First-principles data

Rh4GeSb3 (space group Pm)
functional: DFT (r2SCAN)
number of electrons in occupied 4d states per Rh atom: 8.5
normalized first moment of the occupied Rh 4d projected density of states about E$_{F}$: -3.01 eV
number of electrons in occupied 4s states per Ge atom: 1.5
normalized first moment of the occupied Ge 4s projected density of states about E$_{F}$: -9.11 eV
number of electrons in occupied 4p states per Ge atom: 2.6
normalized first moment of the occupied Ge 4p projected density of states about E$_{F}$: -3.84 eV

Ac3 Co1 Cu2 O9 (space group P$\bar{3}$m1, #164)
functional: r2SCAN+U
number of electrons in occupied 5f states per Ac atom: 0.4
normalized first moment of the occupied Ac 5f projected density of states about E$_{F}$: -3.11 eV
number of electrons in occupied 2p states per O atom: 4.8
normalized first moment of the occupied O 2p projected density of states about E$_{F}$: -3.04 eV